Computed values

[DD-RSH-CAM] MgGa2SiN4 [I-42m], N vacancy defect (v_N): trap level Et − Ev (0/1-) = 4.38 eV, trap depth Ec − Et (0/1-) = 0.45 eV